{"compound": "Rb2K2CdP2(11-20)", "space_group": "No. 166", "system": "11.6 Å thick film", "method": "SG4", "electron affinity [eV]": 1.89}
{"compound": "NbS2", "system": "P_S in a sheet, 1/24 substitution", "method": "r²SCAN", "remark": "doubtful: the cells may differ in a second way, such as a distortion that only some of them made, so their differences needn't come from the stated change", "substitution energy [eV]": 1.26}
{"compound": "In5Ga3P8", "space_group": "Cm", "system": "Se substituting for P (site 5 of 8), 1 in 24", "method": "r²SCAN", "lattice constant a [Å]": 7.064, "lattice constant b [Å]": 4.076, "lattice constant c [Å]": 26.73, "mean distance from the doped site to its 4 nearest neighbours [Å]": 2.701, "change in volume per atom [%]": 1.234}
{"compound": "Ag6Al(0001)", "space_group": "No. 148", "system": "9.3 Å thick film", "method": "r2SCAN+SOC", "work function [eV]": 4.55}
{"compound": "Nb2Si3C5", "space_group": "No. 156", "system": "B_C (site 3 of 5), 1/20 substitution", "method": "rev-vdW-DF2", "density of states within about 0.4 eV of the Fermi level [states/eV per atom]": 0.331}
{"compound": "Pt5Au", "space_group": "No. 123", "system": "Ni_Pt (site 3 of 3), doped with 5% nickel", "method": "GGA-PBEsol", "remark": "doubtful", "density of states within about 0.4 eV of the Fermi level [states/eV per atom]": 1.322}
{"compound": "SrCa2Pt9", "space_group": "No. 166", "system": "Ta_Sr, 1/4 substitution", "method": "GGA-PBEsol", "substitution energy [eV]": 2.47}
{"compound": "CaCo3Ga2", "space_group": "No. 191", "system": "Sr_Ca, 1/6 substitution", "method": "GGA-PBEsol", "substitution energy [eV]": 0.49}
{"compound": "Ti4Ir7Si6", "space_group": "No. 229", "system": "vanadium dopant on a titanium site, 1/8 substitution", "method": "GGA-PBEsol", "density of states within about 0.4 eV of the Fermi level [states/eV per atom]": 0.585, "spin polarisation near the Fermi level [%]": 12.78, "net spin moment of the cell [μB]": 1.827, "largest spin moment on one atom [μB]": 1.751}
{"compound": "InPS2Se2", "space_group": "No. 5", "method": "r²SCAN", "hole mass (harmonic mean over directions) [m_e]": 0.751}
{"compound": "Y5Ge3", "space_group": "No. 69", "system": "Zn_Ge (9-fold site), 1/12 substitution", "method": "r²SCAN", "density of states within about 0.4 eV of the Fermi level [states/eV per atom]": 0.864}
{"compound": "BaCuSnSb", "space_group": "No. 11", "system": "neutral Cu_i, simulation box of 32 atoms", "method": "GGA-PBEsol", "density of states within about 0.4 eV of the Fermi level [states/eV per atom]": 0.391}
{"compound": "alpha-TeO2(100)", "system": "12.1 Å thick film", "method": "mBEEF", "electron affinity [eV]": 2.91}
{"compound": "PbGe4", "space_group": "Imm2", "method": "r²SCAN", "density of states within about 0.4 eV of the Fermi level [states/eV per atom]": 0.085}
{"compound": "V2MnPd8", "system": "(100) film, roughly 13 angstroms thick, using the ordered phase's crystallographic axes, outermost palladium atoms replaced by nickel", "method": "r²SCAN", "remark": "doubtful", "work function [eV]": 3.92}
{"compound": "Cr3Fe", "space_group": "No. 166", "method": "MACE-MPA-0 (machine-learned potential)", "lowest optical phonon at the zone centre (negative if imaginary) [cm⁻¹]": 134.2}